Task: estimate the DFT (r2SCAN) result for HfZrO4 (P-1).
Answer: shear modulus 98 GPa and Young's modulus 251 GPa

Task: estimate the r2SCAN+rVV10 result for tetragonal CdMg4Te5 (I-4, No. 82).
Answer: shear modulus 13 GPa and Young's modulus 36 GPa